Calculations on AlPt2Ti in P4/mmm with HSE06 hybrid DFT yield a lowest Γ-point phonon frequency excluding acoustic modes (imaginary reported as negative) of 79.78 cm⁻¹.

Calculations on ZrNbMnFe in F-43m with DFT (PBEsol) yield a lowest Γ-point phonon frequency excluding acoustic modes (imaginary reported as negative) of 218.0 cm⁻¹.